Crystal & Space group & Case & Theory & Result & experiment \\
\hline
BaHF & Pnma & - & DD-RSH-CAM with spin-orbit coupling & computed band-gap energy 6.4 eV & - \\
PtCa$_{2}$Ge & Amm2, #38 & - & DFT (r2SCAN) & net spin moment 0.0 Bohr magnetons per atom & - \\
Mo$_{2}$SrAs$_{2}$ & I4/mmm, #139 & - & DFT (r2SCAN) & atomic volume 21 Å3/atom & - \\
clinopyroxene ScNaGe2O6 & - & - & DFT (r2SCAN) & net spin moment 0.0 Bohr magnetons per atom & - \\
Ga$_{2}$Nb & I4$_{1}$/amd, #141 & - & a learned potential & ΔE (lowest other structure found in a search minus this crystal, both relaxed by MLIP only) -44 meV per atom & - \\
PbPtO2 & Imma & - & r2SCAN+rVV10 & computed band-gap energy 0.2 eV & - \\
CaSrSeCl$_{2}$ & P3m1, #156 & - & r2SCAN+rVV10 & E$_{f}$ -2.6 eV atom⁻¹ & - \\
rock-salt gadolinium nitride & - & - & DFT (r2SCAN) & E$_{f}$ -1.8 eV atom⁻¹ & formation enthalpy -331 kJ/mol (rock salt) \\
Ge–45% Si alloy with aluminum doping of 10^17.8 cm⁻³, grown at 600 °C under a hydrogen partial pressure of 10^−1 bar and post-annealed at 300 °C & - & - & HSE (25% exact exchange in Si, 33% in Ge) & acceptor level above the valence band maximum 0.0226 eV & - \\
Si: the Si(001) surface with 4 O added, structure a6654f & - & - & PBEsol & E − E$_{initial}$ 0.81 eV & - \\
CsCl-type LiPd & Pm-3m & (110) surface & DFT (r2SCAN) & E$_{vac}$ − E$_{F}$ 3.9 eV & - \\
GaIrBa$_{2}$ (0 0 1) surface & Pmmn, #59 & - & DFT (r2SCAN) & surface energy 0.3 J/m² & - \\
PdBa$_{2}$O$_{3}$ & Immm, #71 & - & G0W0 from r2SCAN & lowest direct QP gap from one-shot GW starting from r2SCAN 2.24 eV; offset of the smallest direct gap above the band gap in G0W0 starting from r2SCAN 0.48 eV & - \\
TlBiO$_{8}$N$_{2}$ & P2/c, #13 & - & r2SCAN+rVV10 & atomic volume 12 Å3/atom & - \\
ZnTe incorporating 20% MgTe and 10^18 lithium atoms per cm³, grown at 800 °C with anion share 1 under a hydrogen pressure of 10^−1 bar and subsequently heat-treated at 500 °C & - & - & r2SCAN & decimal logarithm of the solubility in atoms per cubic centimetre 20.46; dopant supersaturation -0.807 eV & - \\
Be-doped GaAs (10^19.4 cm⁻³) grown at 950 °C with an anion share of 0.5 & - & - & HSE (33% exact exchange) defect energies in mass action & log10 of the free hole concentration p in cm⁻³ 19.40 & - \\